Simulation summary

At the r2SCAN level, La12Co5Bi in Immm shows a nearest-neighbour Co–Co distance of 2.33 Å, a distance between the nearest lanthanum and cobalt atoms of 2.65 Å and a distance between the nearest lanthanum and bismuth atoms of 3.65 Å.
According to r2SCAN, Mg8RhAg2 in Immm has an average Bader volume of Mg of 7.8 Å3, an average Bader volume of Rh of 56.9 Å3 and an average Bader volume of Ag of 45.9 Å3.
According to r²SCAN+rVV10, Ba2BiInS5 in Cmc21 has an average Bader volume of Ba of 26.1 Å3, an average Bader volume of Bi of 22.2 Å3, an average Bader volume of In of 18.3 Å3 and an average Bader volume of S of 30.4 Å3.
At the HSE06 level, Na2SrCeCl8 in P2/m shows a calculated Eg^dir of 2.08 eV and a calculated energy gap including spin-orbit interaction of 1.99 eV.